- amorphous SiO2 surface with an OH density of 4.1 nm⁻², (cyclopentadienyl)tris(dimethylamido)hafnium adsorbed on a full inhibitor layer of HCOOH (bound by HCOOH + OH* → CHO2* + H2O; 4.1 per nm²), 1.45 nm² supercell, gas pressure 10 Pa: transition-state theory on optB88-vdW//r2SCAN+rVV10 (remark: not checked against measurements; one patch of a glass that a learned potential made; the slab has a lower form; with estimated vibrations) log10(θ) at adsorption-desorption equilibrium for the intact molecule, 250 °C, reactions ignored -7.5
- non-crystalline Si3N4 with 4.3 surface NH2 and 4.3 surface NH per square nanometer, tetrakis(dimethylamido)titanium adsorbed on a full inhibitor layer of acetic acid (bound by AcOH + NH2* → C2H3O2* + NH3; 4.3 per nm²), less one molecule per cell,, 1.16 nm² supercell, gas pressure 10 Pa: transition-state theory on ωB97M-V//r2SCAN+rVV10 (remark: not checked against measurements; one patch of a glass that a learned potential made; the slab has a lower form; with estimated vibrations) log10(θ) at adsorption-desorption equilibrium for the intact molecule, 250 °C, reactions ignored -6.1
- bare W(110) slab, tetrakis(dimethylamido)hafnium adsorbed on a full inhibitor layer of trimethylamine (bound by NMe3 → C3H8N* + ½ H2; 3.4 per nm²), 1.48 nm² supercell, gas pressure 10 Pa: transition-state theory on rev-vdW-DF2//r2SCAN+rVV10 (remark: not checked against measurements; with estimated vibrations) log10(θ) at adsorption-desorption equilibrium for the intact molecule, 250 °C, reactions ignored -10.2
- amorphous Al2O3 with 7.2 OH per nm², B2H6 adsorbed, 1.11 nm² cell, gas at 10 Pa: transition-state theory on optB88-vdW//r2SCAN+rVV10 (remark: not checked against measurements; includes a surface proton's move; one patch of a glass that a learned potential made; the slab has a lower form) log10(θ) at adsorption-desorption equilibrium for the intact molecule, 250 °C, reactions ignored -6.1
- bare Ru(0001) slab, TiCl4 adsorbed on a full inhibitor layer of acetylacetone (enol) (bound by Hacac → C5H7O2* + ½ H2; 2.5 per nm²), 1.57 nm² supercell, gas pressure 10 Pa: transition-state theory on rev-vdW-DF2//r2SCAN+rVV10 (remark: not checked against measurements; with estimated vibrations) log10(θ) at adsorption-desorption equilibrium for the intact molecule, 250 °C, reactions ignored -6.7